Calculated properties

At the r²SCAN+rVV10 level, a free-standing (001) film of 2 cation layers cut from polar orthorhombic (Pca21) HfO2 (polar axis c, with 1 × (F⁻ added on the positive face and O replaced by F on the negative face) per 26 Å² cell, faces named by its polarization as cut) (remark: not checked against measurements) shows an energy of the crystal that it was cut from relative to the bulk monoclinic (P21/c) phase of 44.8 meV per cation.